| Compound | Symmetry | Case | Theory | Remark | Result | experiment |
|---|---|---|---|---|---|---|
| AgIn₂Li | Fm3̄m | - | MACE-MPA-0 (machine-learned potential) | without LO-TO splitting | ω_max(Γ) 242 cm^-1 | - |
| Mo₅V₃ | P4/mmm | - | DFT (PBEsol) | - | bulk resistivity at room temperature 5.1 micro-ohm cm | - |
| B2 IrAl | Pm-3m | +0.75% biaxial strain in the (110) plane | r²SCAN-L | - | average DOS within approximately ±0.2 eV of the Fermi level 0.295 states/eV per atom; mean Fermi speed 3.555 10⁵ m/s; E_strain 1.702 meV per atom; mean biaxial stress (tension positive) 3.016 GPa | - |
| 8H-ZnS | P63mc | - | hybrid DFT (HSE06) | - | computed E_gap 3.31 eV | band gap = 3.83 eV (8H) |
| Al₄InTi₅ | P4/mmm | - | vdW-DF3-opt2 | - | cell volume per atom 16.5 Å³/atom | - |
| Cu₂P | Fm3̄m | - | OFR2 | - | formation enthalpy -0.09 eV per atom | - |
| Al₂O₆PbZr | P3̄m1 | - | DFT (PBEsol) | - | elastic modulus C13 141.5 GPa; elastic modulus C33 321.0 GPa; elastic modulus C44 79.66 GPa; Poisson's ratio νH in the Hill approximation 0.337; aggregate compressional wave velocity VP 6.279 km s⁻¹; speed of sound (shear waves, polycrystal) 3.114 km s⁻¹ | - |
| As₂CaMnRh | F222 | - | r²SCAN+rVV10 | - | cell volume per atom 17.2 Å³/atom | - |